Calculated properties

## indium gallium oxide (amorphous, 2 In per 1 Ga), In atom (bonded to 5 O at 2.05 to 2.23 Å), sample 6, generated by quenching, no defect introduced
LAK on r2SCAN geometries results
remark: such values missed their lab check, which had only other elements; a learned potential made the glass; the sign means little, as η is near 1
C_Q(¹¹⁵In): -262 MHz

## Si(100)-(2×1), with one F on each dimer atom, Al atom (bonded to 3 Cl, and to F of the surface) of intact adsorbed AlCl3, coverage 0.85 per nm²
r2SCAN on r2SCAN+rVV10 geometries results
remark: at best metastable, as a reacted form is lower
ground-state partial charge on Al from Bader analysis: 2.41 e
final-state Bader charge of Al, including the core-hole charge: 2.63 e
Bader electrons gained by the adsorbate upon core-hole creation (overestimates the charge transfer): 0.17

## reaction SiH3N(CH3)2* → N(CH3)2* + SiH3* on Si-terminated PtSi(011) (axes b < a < c) precovered with 3.8 CH2CHCH2 per nm², cell cross-section 1.58 nm^2
r2SCAN+rVV10//rev-vdW-DF2 results
remark: the same calculation in rev-vdW-DF2 missed its lab check on clean surfaces' barriers
activation energy (E_a) relative to the adsorbed reactant state: 0.26 eV

## Ge(111) with a monolayer of H (one on each outermost Ge atom), etch step (*Ge)SiHCl2 → *GeH + SiCl2(g) (SiCl2 leaving), supercell cross-section 1.25 nm²
RPBE//r2SCAN+rVV10 results
remark: r2SCAN+rVV10 missed its lab check on desorption
reaction energy for infinitely separated products: 1.27 eV

## amorphous InGaZnO4 with 6.9 OH per nm², band of the scissor of CH2 bonded to C and N (mixed with the antisymmetric deformation of CH3 bonded to C; 2 modes per cell) at the reacting site before the step O-H* + O-SiH2(NEt2)* → (O)2SiH2* + HNEt2 (earlier: SiH2(NEt2)2 binds at O-H and loses NEt2 as HNEt2), 1.2 nm² cell
rev-vdW-DF2 results
remark: such values missed their lab check in r2SCAN+rVV10; one small patch, and a learned potential made the glass
intensity-weighted harmonic frequency ΣI_iω_i/ΣI_i: 1451 cm^-1

## perovskite-type SrTiO3 in which sodium replaces 1 of the strontium atoms and tantalum replaces 1 of the titanium atoms in 8 formula units, SQS, no configurational averaging, zero stress, space group: Cm
HSE06 on r2SCAN+rVV10 geometries results
remark: not checked against measurements
calculated E_gap: 3.55 eV

## ruthenium monosilicide (RuSi) in Pm-3m, Mo dissolved, chemical potentials bounded by the elemental phases or spontaneous vacancy formation, competing compounds not considered
optB86b-vdW on r2SCAN geometries results
remark: the same calculation in r2SCAN missed its lab check; this route is in doubt
equilibrium activation energy Q for diffusion via Si vacancies in the Ru-rich limit, measured from its lowest-energy site: 4.54 eV
equilibrium activation energy Q for diffusion via Si vacancies in the Si-rich limit, measured from its lowest-energy site: 6.35 eV

## silanol-terminated SiO2(101) in the α-cristobalite structure, α_OH = 4.9 OH/nm² (single silanols only), reaction O-Mn(EtCp)* + NH3 → O-Mn(NH2)* + EtCpH (co-reactant's ligand exchange; following O-H* + Mn(EtCp)2 → O-Mn(EtCp)* + EtCpH; the grafted Mn is bonded to one O and one OH of the surface), periodic surface cell, 1.63 nm²
transition-state theory on HSE06-D3(BJ)//r2SCAN+rVV10 results
remark: r2SCAN+rVV10 missed its lab check on barriers; a lower path may exist
lg(k/s⁻¹), adsorbed state → TS, at 400 °C: 2.8

## β-Si3N4(0001) with respective NH2 and NH surface densities of 6.0 and 6.0 nm⁻², reaction Ta-N-H* + Si2Cl6 → Ta-N-Si(SiCl3)Cl2* + HCl (next cycle's ligand exchange; following N-H* + TaCl5 → N-TaCl4* + HCl and then N-TaCl4* + NH3 → N-TaCl3(NH2)* + HCl and then N-TaCl3(NH2)* + NH3 → N-TaCl2(NH2)2* + HCl and then N-TaCl2(NH2)2* + NH3 → N-TaCl(NH2)3* + HCl and then N-TaCl(NH2)3* + NH3 → N-Ta(NH2)4* + HCl; the grafted Ta is bonded to one NH of the surface; SiCl3 = trichlorosilyl), slab area 1.50 nm² per cell
r2SCAN+rVV10 results
remark: other bonds change too
ΔE_ZPE of reaction, separated products minus separated reactants: -0.12 eV

## elementary step Ir(1,3-cyclohexadiene)* + O* → Ir* + cyclo[CH(O)CHCH2CH2CHCH]* over Ir(100), chd: 1,3-cyclohexadiene
rev-vdW-DF2 results
remark: this method puts whole depositions too far uphill
reaction energy for separately adsorbed reactants and products: 0.33 eV

## free-standing wurtzite (P6_3mc) GaN(10-10) slab with 6 cation layers, 2x1 cell, bare film, In-doped at 1 Ga sites, cell area 33 Å², dopants in the 2nd cation layer
LDA on r2SCAN+rVV10 geometries results
remark: the same calculation in r2SCAN+rVV10 missed its lab check
segregation energy of In from the film's middle, negative if favorable: -0.088 eV per In

## N_Si + H near the Si2N2O/Si(001) interface, 3.9 angstroms inside the silicon from interface 1
HSE results
remark: one site in one model
net spin moment, q = 0: 0.00 Bohr magnetons